DFT results

* CHfNSc [P4/mmm], neutral scandium vacancy (VSc), Sc-rich conditions: r²SCAN E_form 8.36 eV
* Bi9Pb8Te9 [Imm2], (121) slab: r2SCAN+rVV10 (remark: perhaps lowered by a distortion) surface energy per unit area 0.37 J/m2
* Ba7Cu8PdSi16O48 [P1]: HSE mean atomic volume 13.9 A^3/atom
* Rb9NaCu2O6 [C2/m]: r²SCAN computed E_g (with SOC) 1.41 eV
* Hf(CN2)2 [R-3]: r²SCAN weighted surface energy of the Wulff shape 0.47 J/m2, fractional area of the dominant set of symmetry-equivalent faces on the Wulff polyhedron 66 %, flatness of the equilibrium crystal shape 1, particle elongation (Gibbs–Wulff construction) 2.97, sphericity of the Wulff shape 0.77, ΔE_f (5 nm particle) -0.487 eV atom⁻¹
* lithium boronitride [P2_1/c]: DD-RSH-CAM computed band-gap energy 5.92 eV
* BiGa15Sb16 [I-43m], element: Bi: r2SCAN+rVV10, harmonic r2SCAN frequency of the lowest optical mode at Γ (negative values denote imaginary frequencies) 36 1/cm, r2SCAN wavenumber of the highest optical mode at Γ excluding the non-analytical term 223 1/cm, ω_min at cell-doubling q-points (r2SCAN, negative if imaginary) 31 1/cm, r2SCAN most negative phonon frequency (0 if no imaginary modes) 0 1/cm, maximum phonon wavenumber at the r2SCAN level 224 1/cm, average phonon frequency (r2SCAN) 140 1/cm
* B3Ir2Mo2Re [R3m]: r²SCAN mass per unit volume 13.40 g cm⁻³, cohesive energy 6.56 eV atom⁻¹, electronic DOS g(E_F) 0.656 per eV per atom
* NbPSe [Immm]: r2SCAN+rVV10 mass per unit volume 6.43 g cm⁻³, signed distance to the hull of all other phases (positive above) 42 meV per atom, cohesive energy 5.19 eV atom⁻¹, electronic DOS g(E_F) 0.36 per eV per atom
* O20Sn3Ta7 [Cc], neutral oxygen vacancy (VO), O-rich conditions: r²SCAN E_form 5.03 eV
* As4Cs6Mg5S2 [Ibam]: HSE06+D3 computed band-gap energy 2.37 eV
* Ag9Li7Pt2Sn6 [P3m1], (10-10) slab: RPBE RPBE ΔE_ads(*H) -0.37 eV, RPBE ΔE_ads(*S) -1.66 eV, RPBE adsorption energy of H relative to that of S 1.28 eV